Calculated properties

Task: estimate the PBE result for the (010) surface of orthorhombic Pb2Ga2ZrCa (Amm2) (t_film = 6.5 Å).
Answer: density of states within about 0.2 eV of the Fermi level 0.580 states/eV per atom